ZnAgNiLa₂ (P2₁/m), (010) surface plane, 4.5 Å film
functional: HISS+SOC
electronic density of states near the Fermi level (within about 0.2 eV): 0.604 states/eV per atom

In₂MgSr₂ (P4/mbm), (100) surface plane, 7.9 Å film
functional: HSE06 hybrid DFT
calculated E_g: 0.0 eV

AuRbCsP (Amm2), Au_Cs⁰, 32-atom cell, from the pure elements
functional: DFT-LDA
remark: doubtful: it includes the strain energy of another functional's geometry
defect formation energy: 0.7 eV

InCuCo (Cmcm), Ga_In, 1 in 8
functional: DFT (PBEsol)
electronic density of states near the Fermi level (within about 0.4 eV): 0.750 states/eV per atom
total magnetization of the cell: 0.090 μB
maximum local spin moment: 1.262 μB